DFT results

We ran transition-state theory on r2SCAN+rVV10 on the reaction [C2H3O2]* + Ru(tmm)(CO)3 → [C2H3O2]Ru(tmm)(CO)2* + CO (Ru(tmm)(CO)3 = tricarbonyl(trimethylenemethane)ruthenium) at a full inhibitor layer of acetic acid (bound by AcOH + OH* → C2H3O2* + H2O; 3.4 per nm²), less one molecule per cell, on amorphous SiO$_2$ with 4.1 OH per 100 Å² of surface (1.45 nm² cell, gas at 10 Pa) (remark: not checked against measurements; an unconfirmed saddle; one patch of a glass that a learned potential made; the slab has a lower form; with estimated vibrations) and found that its lg(r$_{net}$ / s⁻¹) per site, competing pathways excluded, T = 150 °C is -17.0, its lg(r$_{net}$ / s⁻¹) per site, competing pathways excluded, T = 250 °C is -13.9 and its lg(r$_{net}$ / s⁻¹) per site, competing pathways excluded, T = 350 °C is -11.9.
We ran transition-state theory on rev-vdW-DF2//r2SCAN+rVV10 on the reaction [C6H5O]* + MoCl5 → Cl* + [C6H5O]MoCl4 at a full inhibitor layer of phenol (bound by phenol + OH* → C6H5O* + H2O; 3.6 per nm²) on amorphous Al$_2$O$_3$ with 7.2 OH per 100 Å² of surface (1.11 nm² cell, gas at 10 Pa) (remark: not checked against measurements; from a constrained structure, not a true saddle; one patch of a glass that a learned potential made; the constraint may raise the top; the products lie above the transition state; the slab has a lower form; with estimated vibrations) and found that its lg(r$_{net}$ / s⁻¹) per site, competing pathways excluded, T = 250 °C is -6.7, its lg(r$_{net}$ / s⁻¹) per site, competing pathways excluded, T = 400 °C is -5.7 and its lg(r$_{net}$ / s⁻¹) per site, competing pathways excluded, T = 550 °C is -5.1.
We ran transition-state theory on r2SCAN+rVV10 on the reaction N-H* + RuCpEt(CO)2 → N-RuEt(CO)2* + CpH (RuCpEt(CO)2 = dicarbonyl(cyclopentadienyl)(ethyl)ruthenium) at a full inhibitor layer of acetylacetone (enol) (bound by Hacac + NH2* → C5H7O2* + NH3; 3.4 per nm²), less one molecule per cell, on amorphous Si3N4 with 4.3 NH2 and 4.3 NH per nm² (1.16 nm² cell, gas at 10 Pa) (remark: not checked against measurements; an unconfirmed saddle; its edge-sharing tetrahedra may be unusually reactive; one patch of a glass that a learned potential made; the separated products may be too high; the slab has a lower form; with estimated vibrations) and found that its lg(r$_{net}$ / s⁻¹) per site, competing pathways excluded, T = 150 °C is -21.2, its lg(r$_{net}$ / s⁻¹) per site, competing pathways excluded, T = 250 °C is -17.5 and its lg(r$_{net}$ / s⁻¹) per site, competing pathways excluded, T = 350 °C is -14.9.
When the reaction [C6H5N]H* + Hf(NMe2)4 → [C6H5N]Hf(NMe2)3* + HNMe2 (Hf(NMe2)4 = tetrakis(dimethylamido)hafnium) at a full inhibitor layer of aniline (bound by aniline + OH* → C6H6N* + H2O; 4.3 per nm²) on amorphous InGaZnO$_4$ with 6.9 OH per 100 Å² of surface (1.16 nm² cell, gas at 10 Pa) is calculated with transition-state theory on r2SCAN+rVV10 (remark: not checked against measurements; a higher saddle may lie on the way; from a constrained structure, not a true saddle; one patch of a glass that a learned potential made; the slab has a lower form; with estimated vibrations), the lg(r$_{net}$ / s⁻¹) per site, competing pathways excluded, T = 150 °C is -33.2, the lg(r$_{net}$ / s⁻¹) per site, competing pathways excluded, T = 250 °C is -27.9 and the lg(r$_{net}$ / s⁻¹) per site, competing pathways excluded, T = 350 °C is -24.3.
We ran transition-state theory on rev-vdW-DF2//r2SCAN+rVV10 on the reaction Ru(EtCp)* + H2 → RuH* + EtCpH on amorphous Ta$_2$O$_5$ slab with a surface OH density of 4.7 nm⁻² after a single ligand exchange between Ru(EtCp)2 and O-H* giving O-Ru(EtCp)* and HEtCp (1.27 nm² cell, gas at 10 Pa) (remark: not checked against measurements; a lower path may exist; a structure isn't fully relaxed; one patch of a glass that a learned potential made; other bonds change too; the adsorbed molecule has a nearly broken bond; the product can fall back, so it assumes a further step that takes 1 s; the saddle covers only part of the step; the slab has a lower form; with estimated vibrations) and found that its lg(r$_{net}$ / s⁻¹) per site, competing pathways excluded, T = 150 °C is -15.6, its lg(r$_{net}$ / s⁻¹) per site, competing pathways excluded, T = 250 °C is -14.9, its lg(r$_{net}$ / s⁻¹) per site, competing pathways excluded, T = 350 °C is -14.4 and its lg(r$_{net}$ / s⁻¹) per site, competing pathways excluded, T = 450 °C is -14.0.
When the reaction [C5H7O2]* + Mo(NtBu)2(NMe2)2 → NMe2* + [C5H7O2]Mo(NtBu)2(NMe2)* (Mo(NtBu)2(NMe2)2 = bis(tert-butylimido)bis(dimethylamido)molybdenum) at a full inhibitor layer of acetylacetone (enol) (bound by Hacac → C5H7O2* + ½ H2; 3.4 per nm²) on bare TiN(100) (1.78 nm² cell, gas at 10 Pa) is calculated with transition-state theory on r2SCAN+rVV10 (remark: not checked against measurements; from a constrained structure, not a true saddle; its electronic state is in doubt; the final products' energy is unknown; with estimated vibrations), the lg(r$_{net}$ / s⁻¹) per site, competing pathways excluded, T = 150 °C is -57.8, the lg(r$_{net}$ / s⁻¹) per site, competing pathways excluded, T = 250 °C is -48.1 and the lg(r$_{net}$ / s⁻¹) per site, competing pathways excluded, T = 350 °C is -41.5.
We ran transition-state theory on r2SCAN+rVV10 on the reaction HfCpCl3 → Hf(C5H5)Cl2* + Cl* (HfCpCl3 = trichloro(cyclopentadienyl)hafnium) at a full inhibitor layer of (dimethylamino)trimethylsilane (bound by SiMe3(NMe2) → SiC5H14N* + ½ H2; 1.9 per nm²) on bare Ru(0001) (1.57 nm² cell, gas at 10 Pa) (remark: not checked against measurements; from a constrained structure, not a true saddle; the inhibitors move aside, over an unknown barrier; the product can fall back, so it assumes a further step that takes 1 s; the top may be a constrained point on the way into the layer; with estimated vibrations) and found that its lg(r$_{net}$ / s⁻¹) per site, competing pathways excluded, T = 150 °C is -2.3, its lg(r$_{net}$ / s⁻¹) per site, competing pathways excluded, T = 250 °C is -2.6 and its lg(r$_{net}$ / s⁻¹) per site, competing pathways excluded, T = 350 °C is -4.3.
We ran transition-state theory on optB88-vdW//r2SCAN+rVV10 on the reaction HfCp2Cl2 → Hf(C5H5)2Cl* + Cl* (HfCp2Cl2 = dichlorobis(cyclopentadienyl)hafnium) at a full inhibitor layer of aniline (bound by aniline → C6H6N* + ½ H2; 2.0 per nm²), less one molecule per cell, on bare W(110) (1.48 nm² cell, gas at 10 Pa) (remark: not checked against measurements; the product can fall back, so it assumes a further step that takes 1 s; with estimated vibrations) and found that its lg(r$_{net}$ / s⁻¹) per site, competing pathways excluded, T = 150 °C is 2.0, its lg(r$_{net}$ / s⁻¹) per site, competing pathways excluded, T = 250 °C is 0.8 and its lg(r$_{net}$ / s⁻¹) per site, competing pathways excluded, T = 350 °C is -1.6.
We ran transition-state theory on r2SCAN+rVV10 on the reaction MoO2Cl2 → MoO2Cl* + Cl* at a full inhibitor layer of (diethylamino)trimethylsilane (bound by SiMe3(NEt2) → C4H10N* + SiC3H9*; 1.3 per nm²), less one molecule per cell, on pristine Mo(110) (1.54 nm² cell, gas at 10 Pa) (remark: not checked against measurements; an upper limit; with estimated vibrations) and found that its lg(r$_{net}$ / s⁻¹) per site, competing pathways excluded, T = 250 °C is 4.2, its lg(r$_{net}$ / s⁻¹) per site, competing pathways excluded, T = 400 °C is 4.2 and its lg(r$_{net}$ / s⁻¹) per site, competing pathways excluded, T = 550 °C is 4.1.
When the reaction Hf(NMe2)4 → HfC8H24N4(H)* (in which the surface's O-H bond parts, with what it took from the surface in brackets; Hf(NMe2)4 = tetrakis(dimethylamido)hafnium) at a full inhibitor layer of butylphosphonic acid (bound by BuPO3H2 + OH* → PC4H10O3* + H2O; 3.3 per nm²), less one molecule per cell, on amorphous HfO$_2$ with 6.7 OH per 100 Å² of surface (1.19 nm² cell, gas at 10 Pa) is calculated with transition-state theory on ωB97M-V//r2SCAN+rVV10 (remark: not checked against measurements; from a constrained structure, not a true saddle; one patch of a glass that a learned potential made; the product can fall back, so it assumes a further step that takes 1 s; with estimated vibrations), the lg(r$_{net}$ / s⁻¹) per site, competing pathways excluded, T = 150 °C is 0.4, the lg(r$_{net}$ / s⁻¹) per site, competing pathways excluded, T = 250 °C is -3.6 and the lg(r$_{net}$ / s⁻¹) per site, competing pathways excluded, T = 350 °C is -6.4.
When the reaction Ru(tmm)(CO)3 → C7H5O3Ru* + H* (by C-H scission; Ru(tmm)(CO)3 = tricarbonyl(trimethylenemethane)ruthenium) at a full inhibitor layer of aniline (bound by aniline → C6H6N* + ½ H2; 2.0 per nm²), less one molecule per cell, on bare Co(0001) (1.47 nm² cell, gas at 10 Pa) is calculated with transition-state theory on rev-vdW-DF2//r2SCAN+rVV10 (remark: not checked against measurements; from a constrained structure, not a true saddle; other bonds change too; the inhibitors move aside, over an unknown barrier; the top may be a constrained point on the way into the layer; with estimated vibrations), the lg(r$_{net}$ / s⁻¹) per site, competing pathways excluded, T = 150 °C is -3.6, the lg(r$_{net}$ / s⁻¹) per site, competing pathways excluded, T = 250 °C is -3.3 and the lg(r$_{net}$ / s⁻¹) per site, competing pathways excluded, T = 350 °C is -3.0.
When the reaction BuSH → C4H9S* + H* (by C-H scission; BuSH = butanethiol) on pristine Pt(111) (1.07 nm² cell, gas at 10 Pa) is calculated with transition-state theory on rev-vdW-DF2//r2SCAN+rVV10 (remark: this method missed its lab check on sticking probabilities; assumes that the H is carried off; its electronic state is in doubt; with estimated vibrations), the lg(r$_{net}$ / s⁻¹) per site, competing pathways excluded, T = 150 °C is 2.8, the lg(r$_{net}$ / s⁻¹) per site, competing pathways excluded, T = 250 °C is 4.2, the lg(r$_{net}$ / s⁻¹) per site, competing pathways excluded, T = 350 °C is 4.3 and the lg(r$_{net}$ / s⁻¹) per site, competing pathways excluded, T = 450 °C is 4.1.